{"formula": "amorphous Zr46Zn30Hf14Ta10 oxide", "xc": "r²SCAN with HSE06's shift", "remark": "a learned potential made the glass", "calculated Tauc gap [eV]": 4.96, "refractive index at 633 nm": 2.123}
{"formula": "amorphous HfO2-ZrO2-Al2O3 (molar ratio 48.9:37.5:13.6)", "xc": "r²SCAN with HSE06's shift", "remark": "a learned potential made the glass", "calculated Tauc gap [eV]": 5.44, "refractive index at 633 nm": 2.051}
{"formula": "amorphous Al57B43 oxynitride with 27% N", "xc": "r²SCAN with HSE06's shift", "remark": "a learned potential made the glass", "calculated Tauc gap [eV]": 5.23, "refractive index at 633 nm": 1.728}
{"formula": "amorphous B70Si24Sr6 oxide", "xc": "r²SCAN with HSE06's shift", "remark": "a learned potential made the glass", "calculated Tauc gap [eV]": 7.44, "refractive index at 633 nm": 1.498}
{"formula": "amorphous Te87Si13", "xc": "r²SCAN with HSE06's shift", "remark": "a learned potential made the glass; this method failed a lab check: Tauc gap, between like materials", "calculated Tauc gap [eV]": 0.679}
{"formula": "amorphous Se58As42", "xc": "r²SCAN with HSE06's shift", "remark": "a learned potential made the glass; this method failed a lab check: Tauc gap, between like materials", "calculated Tauc gap [eV]": 1.60}
{"formula": "amorphous Al2O3-HfO2 (molar ratio 57.5:42.5)", "xc": "r²SCAN with HSE06's shift", "remark": "a learned potential made the glass", "calculated Tauc gap [eV]": 5.82, "refractive index at 633 nm": 1.814}
{"formula": "amorphous Hf0.56La0.44O1.17N0.41", "xc": "r²SCAN with HSE06's shift", "remark": "a learned potential made the glass", "calculated Tauc gap [eV]": 3.60, "refractive index at 633 nm": 2.240}
{"formula": "amorphous As50Se42Ge8", "xc": "r²SCAN with HSE06's shift", "remark": "a learned potential made the glass; this method failed a lab check: Tauc gap, between like materials", "calculated Tauc gap [eV]": 1.27}
{"formula": "amorphous La41Zr30Ta29 oxide", "xc": "r²SCAN with HSE06's shift", "remark": "a learned potential made the glass", "calculated Tauc gap [eV]": 5.03, "refractive index at 633 nm": 2.119}
{"formula": "amorphous Si0.54Zr0.25Al0.21O0.74N0.77", "xc": "r²SCAN with HSE06's shift", "remark": "a learned potential made the glass", "calculated Tauc gap [eV]": 3.82, "refractive index at 633 nm": 2.029}
{"formula": "amorphous Se36As22S22Ga20", "xc": "r²SCAN with HSE06's shift", "remark": "a learned potential made the glass; this method failed a lab check: Tauc gap, between like materials", "calculated Tauc gap [eV]": 1.59}